Computed values

Co4HfNbSi4 (Cmmm), +1.6% uniaxial strain along [100] / DFT (PBEsol) / density of states within about 0.2 eV of the Fermi level: 0.504 states/eV per atom / energy relative to the unstrained cell: 3.337 meV/atom / uniaxial stress, positive in tension: 5.035 GPa
BaCuZn (#187) / r2SCAN+D3(BJ)-ATM / density of states within about 0.2 eV of the Fermi level: 0.655 states/eV per atom / mean Fermi velocity: 5.333 10⁵ m/s / Drude plasma energy (mean over directions): 4.909 eV / Drude plasma energy (in the basal plane): 5.276 eV / Drude plasma energy (along c): 4.076 eV / resistivity times mean free path, ρλ (mean over directions): 13.67 10⁻¹⁶ Ω m²
Ag3InSr2 (#8) / HSEsol+SOC / density of states within about 0.2 eV of the Fermi level: 0.474 states/eV per atom
Au5V (#123) / r2SCAN+rVV10 (remark: not the ground state; doubtful) / density of states within about 0.2 eV of the Fermi level: 0.615 states/eV per atom
LaRu2In2B (P4/mmm) / HSE06 hybrid DFT / density of states within about 0.2 eV of the Fermi level: 0.268 states/eV per atom / shear modulus (Hill average): 90.01 GPa / Young's modulus (Hill average): 220.5 GPa / elastic constant C11: 299.6 GPa / elastic constant C12: 72.58 GPa / elastic constant C13: 65.41 GPa
Rh4CuAl5 (P-6m2) / r2SCAN+SOC / density of states within about 0.2 eV of the Fermi level: 0.584 states/eV per atom
AlB2-type TaB2 (P6/mmm), -1.2% biaxial strain in the (10-10) plane / r2SCAN meta-GGA / density of states within about 0.2 eV of the Fermi level: 0.323 states/eV per atom / mean Fermi velocity: 9.069 10⁵ m/s / energy relative to the unstrained cell: 5.486 meV/atom / mean in-plane stress, positive in tension: -8.333 GPa
SbTe2Y3 (#71) / r2SCAN meta-GGA / density of states within about 0.2 eV of the Fermi level: 0.468 states/eV per atom
Ge3MoSiW (#38) / HSE06 hybrid DFT / density of states within about 0.2 eV of the Fermi level: 0.065 states/eV per atom
CrS (#194), constrained to the CrSe lattice / r2SCAN+SOC / density of states within about 0.2 eV of the Fermi level: 0.434 states/eV per atom / largest spin moment on one atom: 3.902 μB / largest orbital moment on one atom, in size: 0.021 μB; vs experiment: unstrained CrS (monoclinic, C2/c): ordered moment = 3.4 μB (for Cr, neutron diffraction)
MgPd2Sc3 (#123) / HISS / density of states within about 0.2 eV of the Fermi level: 0.437 states/eV per atom / shear modulus (Hill average): 45.96 GPa / Young's modulus (Hill average): 116.1 GPa / elastic constant C11: 161.7 GPa / elastic constant C12: 66.95 GPa / elastic constant C13: 49.40 GPa
GeLa2Ru2Si (#99), at a pressure of 8 GPa / r2SCAN+SOC / density of states within about 0.2 eV of the Fermi level: 0.728 states/eV per atom
NiP2Si (#115) / revTPSS / density of states within about 0.2 eV of the Fermi level: 0.381 states/eV per atom / mean Fermi velocity: 5.184 10⁵ m/s
Cr3Si (#225), +0.8% axial strain in the [001] direction / DFT (PBEsol) / density of states within about 0.2 eV of the Fermi level: 0.847 states/eV per atom / mean Fermi velocity: 2.936 10⁵ m/s / spin polarisation near the Fermi level: -2.47 % / largest spin moment on one atom: 0.648 μB / energy relative to the unstrained cell: 0.344 meV/atom / uniaxial stress, positive in tension: 1.192 GPa
rock-salt TiN (Fm-3m) / rSCAN / density of states within about 0.2 eV of the Fermi level: 0.404 states/eV per atom / mean Fermi velocity: 7.329 10⁵ m/s / Drude plasma energy (mean over directions): 7.868 eV / resistivity times mean free path, ρλ (mean over directions): 6.032 10⁻¹⁶ Ω m²; vs experiment: plasma energy = 7 eV
MoNb4Ta (#65), +2% strain along [100], no Poisson relaxation / DFT (PBEsol) / density of states within about 0.2 eV of the Fermi level: 1.221 states/eV per atom / energy relative to the unstrained cell: 6.496 meV/atom / uniaxial stress, positive in tension: 5.826 GPa